When S replacing P (S_{P}) in SnCdPSb (space group R3m, #160) (1 out of 7) is calculated with DFT (PBE) (remark: doubtful), the substitution energy E_sub is -0.84 eV.